Computed values

DFT (PBE) run on Pb₃CGe₂ (#156) finished: bulk modulus B0 = 42 GPa
DFT (PBEsol) run on InGa₂AlSb₄ (#6) finished: bulk modulus B0 = 50 GPa